Simulation summary

Formula & Space group & Case & Method & Result \\
\hline
Mg3ZnO4 & C2/m & +1.5% biaxial strain in the (100) plane, other dimensions held & GGA-PBEsol & strain energy 4.994 meV atom⁻¹; mean in-plane stress σ$_{∥}$ (positive = tensile) 5.876 GPa \\
monoclinic Ga$_{2}$O$_{3}$ & - & +2% [010] uniaxial strain, lateral dimensions fixed & GFN1-xTB (tight binding) & strain energy 2.954 meV atom⁻¹; σ (uniaxial, tension positive) 4.153 GPa \\
monoclinic Cu$_{2}$SiS$_{3}$ & - & +3% isotropic strain within the (001) plane & GGA-PBEsol & strain energy 16.70 meV atom⁻¹; mean in-plane stress σ$_{∥}$ (positive = tensile) 5.045 GPa \\
Cd$_{2}$Zn$_{3}$Te$_{5}$ & I$\bar{4}$m2 & shear strain of +3.6% between the [100] and [001] directions & r2SCAN+SOC & strain energy 3.235 meV atom⁻¹; shear stress σ$_{s}$ 0.924 GPa \\
Al$_{4}$NAs$_{3}$ & Amm2 & +1.5% isotropic strain within the (001) plane & mBEEF & strain energy 3.300 meV atom⁻¹; mean in-plane stress σ$_{∥}$ (positive = tensile) 1.882 GPa \\
CdHg$_{2}$Zn$_{2}$Se$_{5}$ & I$\bar{4}$m2 & -2% isotropic strain within the (001) plane & PET-OMat-S (machine-learned potential) & strain energy 3.453 meV atom⁻¹; mean in-plane stress σ$_{∥}$ (positive = tensile) -1.001 GPa \\
Y$_{2}$S$_{2}$Se & Immm & shear strain of +4.5% between the [010] and [100] directions & PET-OMAD-S (machine-learned potential) & strain energy 4.211 meV atom⁻¹; shear stress σ$_{s}$ 1.119 GPa \\
LiScPtSn & F$\bar{4}$3m & +1% isotropic strain within the (001) plane & GGA-PBEsol & strain energy 1.498 meV atom⁻¹; mean in-plane stress σ$_{∥}$ (positive = tensile) 1.471 GPa \\
BaSrMg4Ag6 & P6/mmm & +4.5% biaxial strain in the (10-10) plane, other dimensions held & PET-OMAD-S (machine-learned potential) & strain energy 28.03 meV atom⁻¹; mean in-plane stress σ$_{∥}$ (positive = tensile) 3.941 GPa \\
MgBi$_{2}$Te$_{4}$ & R$\bar{3}$m & shear strain of +2.4% between the [0001] and [1$\bar{1}$00] directions & r2SCAN+D3(BJ) & strain energy 1.216 meV atom⁻¹; shear stress σ$_{s}$ 0.514 GPa \\
rock-salt InN & Fm$\bar{3}$m & -0.8% isotropic strain within the (110) plane & GGA-PBEsol & strain energy 1.864 meV atom⁻¹; mean in-plane stress σ$_{∥}$ (positive = tensile) -3.002 GPa \\
scheelite-type YVO$_{4}$ & - & -2% [001] uniaxial strain & r²SCAN & strain energy 2.575 meV atom⁻¹; σ (uniaxial, tension positive) -3.539 GPa \\
In4Ga2As3Sb3 & P3m1 & +1% uniaxial strain along [1-100], other dimensions held & GGA-PBEsol & strain energy 0.768 meV atom⁻¹; σ (uniaxial, tension positive) 0.828 GPa \\
NiIn$_{2}$ & Fm$\bar{3}$m & +1% isotropic strain within the (001) plane & SevenNet-l3i5 (machine-learned potential) & strain energy 1.405 meV atom⁻¹; mean in-plane stress σ$_{∥}$ (positive = tensile) 1.100 GPa \\
β-HgS & - & +1% [001] uniaxial strain, lateral dimensions fixed & PET-MAD-S 1.6+D3(BJ) (machine-learned potential) & strain energy 0.503 meV atom⁻¹; σ (uniaxial, tension positive) 0.623 GPa \\
Sn$_{2}$PbSi & I$\bar{4}$2d & +1% [110] uniaxial strain & MACE-MPA-0 (machine-learned potential) & strain energy 0.219 meV atom⁻¹; σ (uniaxial, tension positive) 0.213 GPa \\